Calculated properties

Within HSE06 on r2SCAN geometries, a metal with a share of the trapped electrons at an O vacancy (charge 0) in amorphous In-Ga-Zn oxide (In:Ga:Zn = 3:1:2) (remark: such values missed their lab check; a learned potential made the glass; some sites include a lasting rearrangement of the glass) is found to have a gallium-71 quadrupolar coupling magnitude C_Q averaged across 6 sites where the atom is gallium of 15.3 MHz, an absolute ⁷¹Ga C_Q (lowest of 6 sites where that metal is Ga) of 9.9 MHz, a greatest absolute value of e²qQ/h (C_Q) for ⁷¹Ga among 6 such sites occupied by gallium of 21.6 MHz and a 1σ spread of the ⁷¹Ga NQCC (C_Q, absolute value) across 6 Ga-occupied sites of 5.1 MHz.